With r2SCAN, we obtain for PbZrF6 (C2/m) an E$_{form}$ of -3.5 eV/atom.